- La4AuAl (space group P2_1/m): DFT (r2SCAN) reflectance at a wavelength of 450 nm 60 %, reflectance at a wavelength of 550 nm 65 %, reflectance at a wavelength of 633 nm 65 %, reflectance at a wavelength of 650 nm 65 %
- MgPd2Te (space group P4/mmm): DFT (r2SCAN) volume 17.6 Å^3/atom
- Ba3BiO (space group Pm-3m): r²SCAN+rVV10 formation energy per atom -1.75 eV/atom
- Cs2Os2OF10 (space group P2/c): DFT (r2SCAN) unsigned on-site spin magnetic moment (Os, w/ SOC) 1.14 μB
- Zr4BS3 (space group Cmmm): DFT (r2SCAN) width of the hyperbolic region 0.09 eV, mean imaginary part of the interband dielectric function from 800 to 2500 nm 23
- Cs2Na2CeS4 (space group C2/m): r²SCAN+rVV10 mean Bader basin volume V_Bader of Cs 38.6 Å^3, mean Bader basin volume V_Bader of Na 9.1 Å^3, mean Bader basin volume V_Bader of Ce 19.4 Å^3, mean Bader basin volume V_Bader of S 36.0 Å^3
- AgTeO2F (space group P21/m): r²SCAN+rVV10 E(VB) − E(VB−1) 0.03 eV
- AgCdInCl6 (space group P-31c): r²SCAN+rVV10 In 5p orbital occupancy per atom 1.4, Cl 3p orbital occupancy per atom 5.5, occupied Cl 3p band center relative to the valence band maximum -2.45 eV